Simulation summary

According to HSE06, the B_Ga–Ca_Ga pair in wurtzite gallium mononitride in P6_3mc (charge 0, spin 1/2, about Cs symmetry, nucleus: Ga with 4 N at 1.88 to 1.96 Å, 1.96 Å from the atom with the most spin, mean of 2 alike) has a ⁶⁹Ga quadrupolar coupling constant C_Q of 19.4 MHz, a quadrupolar asymmetry parameter η_Q of 0.64, a net unpaired spin inside the atomic Voronoi polyhedron of -0.005 electrons, a s-orbital spin population in the atom's PAW sphere of -0.005 electrons, a p-orbital spin population in the atom's PAW sphere of -0.011 electrons and an integrated d spin density inside the atomic PAW sphere of 0.009 electrons.